[DFT (r2SCAN)] Sn5SSe2Te2 (R3m, No. 160), keeping the Ge5SSe2Te2 lattice: DOS within ~0.2 eV of E_F = 0.142 states/eV per atom